Calculated properties

Task: estimate the DFT-LDA result for Mg2Zn3Te5 (space group I-4m2).
Answer: volume per atom 29.2 Å³ per atom

Task: estimate the r2SCAN+D4 result for Ba$_3$Mg$_2$Zn (space group P4/mmm).
Answer: volume per atom 38.7 Å³ per atom

Q: What does r2SCAN meta-GGA give for GeRe (space group P2$_1$3)?
A: The volume per atom is 14.7 Å³ per atom.

Task: estimate the DFT-LDA result for AlBa$_2$Zn$_2$ (space group Immm).
Answer: volume per atom 27.2 Å³ per atom